Simulation summary

gaseous Rh(OAc)2, name: bis(acetato)rhodium | G0W0@ωB97X-D3(BJ)//ωB97X-D3(BJ) (remark: not checked against measurements) | binding energy of occupied level 19 (counted from the highest, with levels of like energy grouped): 30.2 eV | binding energy of occupied level 20 (counted from the highest, with levels of like energy grouped): 33.5 eV
gaseous Mn(OAc)2, name: bis(acetato)manganese | G0W0@ωB97X-D3(BJ)//ωB97X-D3(BJ) (remark: not checked against measurements) | binding energy of occupied level 19 (counted from the highest, with levels of like energy grouped): 30.2 eV | binding energy of occupied level 20 (counted from the highest, with levels of like energy grouped): 33.3 eV
gaseous Ru(EtCp)(CO), name: carbonyl(ethylcyclopentadienyl)ruthenium | G0W0@ωB97X-D3(BJ)//ωB97X-D3(BJ) (remark: not checked against measurements) | binding energy of occupied level 19 (counted from the highest, with levels of like energy grouped): 17.9 eV | binding energy of occupied level 20 (counted from the highest, with levels of like energy grouped): 18.0 eV | binding energy of occupied level 21 (counted from the highest, with levels of like energy grouped): 18.2 eV | binding energy of occupied level 22 (counted from the highest, with levels of like energy grouped): 20.5 eV | binding energy of occupied level 23 (counted from the highest, with levels of like energy grouped): 22.5 eV | binding energy of occupied level 24 (counted from the highest, with levels of like energy grouped): 24.7 eV
gaseous Mo(OAc)3, name: tris(acetato)molybdenum | G0W0@ωB97X-D3(BJ)//ωB97X-D3(BJ) (remark: not checked against measurements) | binding energy of occupied level 19 (counted from the highest, with levels of like energy grouped): 33.4 eV
gaseous Rh(acac)(C2H4)2, name: (acetylacetonato)bis(ethylene)rhodium | G0W0@ωB97X-D3(BJ)//ωB97X-D3(BJ) (remark: not checked against measurements) | binding energy of occupied level 19 (counted from the highest, with levels of like energy grouped): 15.0 eV | binding energy of occupied level 20 (counted from the highest, with levels of like energy grouped): 15.2 eV | binding energy of occupied level 21 (counted from the highest, with levels of like energy grouped): 15.9 eV | binding energy of occupied level 22 (counted from the highest, with levels of like energy grouped): 16.2 eV | binding energy of occupied level 23 (counted from the highest, with levels of like energy grouped): 16.4 eV | binding energy of occupied level 24 (counted from the highest, with levels of like energy grouped): 17.5 eV
gaseous B(NMe2)2, name: bis(dimethylamido)boron | G0W0@ωB97X-D3(BJ)//ωB97X-D3(BJ) (remark: not checked against measurements) | binding energy of occupied level 19 (counted from the highest, with levels of like energy grouped): 28.2 eV
gaseous InMe(NEt2), name: (diethylamido)(methyl)indium | G0W0@ωB97X-D3(BJ)//ωB97X-D3(BJ) (remark: not checked against measurements) | binding energy of occupied level 19 (counted from the highest, with levels of like energy grouped): 23.7 eV | binding energy of occupied level 20 (counted from the highest, with levels of like energy grouped): 23.9 eV | binding energy of occupied level 21 (counted from the highest, with levels of like energy grouped): 24.2 eV | binding energy of occupied level 22 (counted from the highest, with levels of like energy grouped): 26.9 eV
gaseous Ir(EtCp)(C2H4), name: (ethylcyclopentadienyl)(ethylene)iridium | G0W0@ωB97X-D3(BJ)//ωB97X-D3(BJ) (remark: not checked against measurements) | binding energy of occupied level 19 (counted from the highest, with levels of like energy grouped): 18.6 eV | binding energy of occupied level 20 (counted from the highest, with levels of like energy grouped): 20.6 eV | binding energy of occupied level 21 (counted from the highest, with levels of like energy grouped): 22.5 eV | binding energy of occupied level 22 (counted from the highest, with levels of like energy grouped): 23.1 eV | binding energy of occupied level 23 (counted from the highest, with levels of like energy grouped): 24.9 eV | binding energy of occupied level 24 (counted from the highest, with levels of like energy grouped): 27.4 eV
gaseous Y(iPr-fmd), name: (N,N'-diisopropylformamidinato)yttrium | G0W0@ωB97X-D3(BJ)//ωB97X-D3(BJ) (remark: not checked against measurements) | binding energy of occupied level 19 (counted from the highest, with levels of like energy grouped): 22.5 eV | binding energy of occupied level 20 (counted from the highest, with levels of like energy grouped): 23.9 eV | binding energy of occupied level 21 (counted from the highest, with levels of like energy grouped): 25.1 eV | binding energy of occupied level 22 (counted from the highest, with levels of like energy grouped): 27.2 eV | binding energy of occupied level 23 (counted from the highest, with levels of like energy grouped): 29.1 eV | binding energy of occupied level 24 (counted from the highest, with levels of like energy grouped): 32.7 eV
gaseous MoO2Cl2(NMe3), name: dichlorodioxo(trimethylamine)molybdenum | G0W0@ωB97X-D3(BJ)//ωB97X-D3(BJ) (remark: not checked against measurements) | binding energy of occupied level 19 (counted from the highest, with levels of like energy grouped): 24.3 eV | binding energy of occupied level 20 (counted from the highest, with levels of like energy grouped): 28.3 eV | binding energy of occupied level 21 (counted from the highest, with levels of like energy grouped): 30.0 eV
gaseous NbCl5(NHMe2), name: pentachloro(dimethylamine)niobium | G0W0@ωB97X-D3(BJ)//ωB97X-D3(BJ) (remark: not checked against measurements) | binding energy of occupied level 19 (counted from the highest, with levels of like energy grouped): 25.1 eV | binding energy of occupied level 20 (counted from the highest, with levels of like energy grouped): 29.7 eV